Compound; Case; Theory; Remark; Highest filled level relative to the vacuum (on the atom's side) [eV]; Lowest empty level relative to the vacuum (on the atom's side) [eV]
one Re atom on defect-free freestanding single-layer 1H-WS2; adsorption minimum, periodically repeated 81-atom sheet; HSE06+rVV10 on r2SCAN+rVV10 geometries; -; -5.20; -4.00
one Bi atom on free-standing monolayer 1H-WS2 with two neighbouring S vacancies in the upper face; where it lands from above, in a periodic sheet of 79 atoms; HSE06+rVV10 on r2SCAN+rVV10 geometries; -; -5.87; -5.13
Ta single atom + 2 V_S2 (adjacent columns) in free-standing 1H-MoS2 monolayer; adsorption minimum, periodically repeated 77-atom sheet; r2SCAN+rVV10; -; -5.34; -4.92
one Na atom on suspended single-layer 1H-MoS2 with a vacancy cluster of one Mo plus its six nearest-neighbour S atoms; adsorption minimum, periodically repeated 74-atom sheet; r2SCAN+rVV10; -; -5.60; -5.24
one K atom on free-standing monolayer 1H-MoSe2 with two Se vacancies, one in each face and as close as they can be; where it lands, in a periodic sheet of 79 atoms; r2SCAN+rVV10; -; -4.31; -3.72
free-standing monolayer h-BN with a four-atom hole (one N and its three neighbours) whose 6 rim atoms are O-substituted, plus one adsorbed Ni atom; adsorption minimum, periodically repeated 68-atom sheet; HSE06+rVV10 on r2SCAN+rVV10 geometries; -; -3.35; -1.66
one Cu atom on free-standing monolayer 1T-HfSe2 with one Se vacancy in the upper face; where it lands from above, in a periodic sheet of 47 atoms; r2SCAN+rVV10; the spin state depends on the k-mesh; -4.95; -4.83
isolated Al atom on suspended defect-free single-layer 2H-WSe2, strained 6% biaxially in tension; adsorption minimum, periodically repeated 81-atom sheet; r2SCAN+rVV10; the spin state depends on the k-mesh; -4.54; -4.44
single Sn atom on free-standing ML h-BN with an B-rich 5-7 tilt grain boundary (B-B bonds, misorientation 21.8°); adsorbed from above, 96-atom sheet supercell; r2SCAN+rVV10; the cell has a second, opposite boundary; -3.90; -2.56
one K atom on free-standing pristine monolayer GaS; where it lands, in a periodic sheet of 64 atoms; r2SCAN+rVV10; the spin state depends on the k-mesh; -2.45; -2.35
one Al atom on free-standing monolayer 1H-WS2 with two S vacancies, one in each face and as close as they can be; where it lands, in a periodic sheet of 79 atoms; HSE06+rVV10 on r2SCAN+rVV10 geometries; -; -5.67; -4.48
Ir single atom + V_S(top) + V_S(bottom), same column, in free-standing 1H-MoS2 monolayer; adsorption minimum, periodically repeated 79-atom sheet; HSE06+rVV10 on r2SCAN+rVV10 geometries; -; -5.98; -4.52
one Na atom on free-standing monolayer 1H-WSe2 with a vacancy of one W and three of its Se neighbours (cut from the upper face); where it lands from above, in a periodic sheet of 77 atoms; r2SCAN+rVV10; -; -4.54; -4.14
Al adatom on free-standing single-layer 1H-MoS2 under 6% biaxial tensile strain, with one S vacancy in the top face and one in the bottom face as close as possible; adsorption minimum, periodically repeated 79-atom sheet; HSE06+rVV10 on r2SCAN+rVV10 geometries; -; -6.00; -5.36
single Ag atom on suspended single-layer 1H-WS2 with one V_S in the top face; adsorbed from above, 80-atom sheet supercell; HSE06+rVV10 on r2SCAN+rVV10 geometries; -; -4.95; -4.11
1T-PtSe2 monolayer, free-standing, with adjacent upper-face and lower-face Se vacancies at minimum separation and one Bi atom; adsorption minimum, periodically repeated 46-atom sheet; r2SCAN+rVV10; -; -5.45; -5.14
single Pd atom on suspended single-layer 1H-MoTe2 with one V_Te in the top face; adsorbed from above, 62-atom sheet supercell; HSE06+rVV10 on r2SCAN+rVV10 geometries; -; -5.28; -3.94
single Sb atom on freestanding pristine monolayer 1T-ZrS2; adsorption minimum, periodically repeated 48-atom sheet; r2SCAN+rVV10; the spin state depends on the k-mesh; -4.94; -4.86
one Ru atom on free-standing monolayer 1H-WSe2 with a vacancy of one W and all its six Se neighbours; where it lands, in a periodic sheet of 74 atoms; HSE06+rVV10 on r2SCAN+rVV10 geometries; -; -5.51; -4.76
one Sn atom on suspended single-layer 1H-MoS2 with a vacancy cluster of one Mo plus its six nearest-neighbour S atoms; adsorption minimum, periodically repeated 74-atom sheet; r2SCAN+rVV10; -; -5.92; -5.35
free-standing monolayer h-BN with a four-atom hole (one N and its three neighbours) whose 6 rim atoms are O-substituted, plus one adsorbed In atom; adsorption minimum, periodically repeated 68-atom sheet; r2SCAN+rVV10; -; -2.50; -1.82
one Rh atom on defect-free freestanding single-layer 1H-MoSe2; adsorption minimum, periodically repeated 81-atom sheet; HSE06+rVV10 on r2SCAN+rVV10 geometries; -; -5.35; -4.23
one Re atom on free-standing pristine monolayer 1H-MoSe2; where it lands, in a periodic sheet of 81 atoms; r2SCAN+rVV10; -; -4.91; -4.20
lone Ta atom on a substrate-free h-BN monolayer having a divacancy; adsorption minimum, periodically repeated 70-atom sheet; HSE06+rVV10 on r2SCAN+rVV10 geometries; -; -4.70; -2.69